DFT results

compound	method	remark	migration barrier of the pair of substitutional Hf and a vacancy on Cu sites [eV]
volume diffusion of Hf in fcc Cu	DFT-r2SCAN	this method missed its lab check	0.69